When a Sn-for-As substitution (Sn_As) (site 2 of 2) in ordered GaAs0.5Sb0.5 (space group No. 1) (site fraction 1/8) is calculated with r2SCAN, the substitutional energy is 1.36 eV.
When a Br-for-Se substitution (Br_Se) in KLi2SbSe4 (space group No. 121) (site fraction 1/16) is calculated with HSE06 (remark: doubtful: it includes the strain energy of another functional's geometry), the substitutional energy is -0.16 eV.
We ran r²SCAN+SOC on a Sn-for-Al substitution (Sn_Al) in InAlTe3 (space group No. 160) (site fraction 1/7) (remark: doubtful: it includes the strain energy of another functional's geometry) and found that its substitutional energy is -0.03 eV.
We ran MACE-MPA-0 (machine-learned potential) on a Ni-for-Cr substitution (Ni_Cr) (next to 8 Cr) in V3Cr5 (space group No. 229) (site fraction 1/20) and found that its substitutional energy is 0.60 eV.
We ran r2SCAN on Lu substituting for Y in double perovskite Ba2YSbO6 (space group Fm-3m) (1 in 4) and found that its substitutional energy is 0.01 eV.
We ran vdW-DF2 on an Au-for-Cd substitution (Au_Cd) (site 1 of 5) in Cd5ZnSe6 (space group No. 1) (site fraction 1/10) (remark: doubtful: it includes the strain energy of another functional's geometry) and found that its substitutional energy is 2.41 eV.
When a Co-for-Ni substitution (Co_Ni) in Ag3Cu2NiSn2 (space group No. 115) (site fraction 1/4) is calculated with LDA (remark: doubtful: it includes the strain energy of another functional's geometry), the substitutional energy is 0.62 eV.
We ran r²SCAN+SOC on a Hg-for-Zn substitution (Hg_Zn) in CdZnSeTe (space group No. 24) (site fraction 1/8) (remark: doubtful: it includes the strain energy of another functional's geometry) and found that its substitutional energy is 0.93 eV.
When a Mg-for-Ca substitution (Mg_Ca) in BaCaAg2Zn2 (space group No. 12) (site fraction 1/4) is calculated with MACE-MPA-0 (machine-learned potential), the substitutional energy is 0.53 eV.
We ran r²SCAN+D3(BJ)-ATM on Ge substituting for Bi in Bi2Al4O9 (space group Pbam) (1 in 4) and found that its substitutional energy is 0.61 eV.
When an I-for-Te substitution (I_Te) (site 3 of 3) in Ag3VTe4 (space group No. 31) (site fraction 1/16) is calculated with PET-OMat-S (machine-learned potential), the substitutional energy is -0.32 eV.
We ran rev-vdW-DF2 on an As-for-In substitution (As_In) in CsCl-type PdIn (site fraction 1/16) (remark: doubtful: it includes the strain energy of another functional's geometry) and found that its substitutional energy is 0.55 eV.
When an Ir-for-Pd substitution (Ir_Pd) (10-fold site) in Ti3Co2Pd2As4 (space group No. 6) (site fraction 1/6) is calculated with r2SCAN, the substitutional energy is 0.50 eV.
We ran PBEsol on a Ti-for-Y substitution (Ti_Y) in YCu2BiO2Se2 (space group No. 99) (site fraction 1/4) and found that its substitutional energy is 2.77 eV.
When a Co-for-Ni substitution (Co_Ni) in MgNi2P2 (space group No. 139) (site fraction 1/10) is calculated with r²SCAN+rVV10, the substitutional energy is 0.19 eV.
We ran HSE06 on a Nb-for-Au substitution (Nb_Au) in A15 Ti3Au (site fraction 1/8) (remark: doubtful: it includes the strain energy of another functional's geometry) and found that its substitutional energy is 2.49 eV.